DFT results

monoclinic HfO2 (P21/c), Y on Hf's site next to interstitial H, charge -1, spin 1/2, about C1 symmetry, nucleus: Hf with 7 O at 2.12 to 2.24 Å and 1 H at 2.33 Å, with the most spin by r2SCAN on HSE06 geometries (remark: hardly checked against measurements for such a metal; this charge is never the stable one; the orbital term is left out, and may be large; the isotropic part lacks core polarization) => isotropic hyperfine coupling constant of ¹⁷⁷Hf -16.1 MHz, ¹⁷⁷Hf anisotropic hyperfine parameter b (A∥ = a + 2b) 5.56 MHz